| Compound | Symmetry | Method | Theoretical energy band gap [eV] |
|---|---|---|---|
| KAsP₂O₇ | P-1, #2 | HSE06 | 6.48 |